Simulation summary

- CuAuZnSiSe4 in I-4: DFT-PBEsol (remark: doubtful: the gap is so narrow that the bands may be inverted) electron band mass 0.04 m₀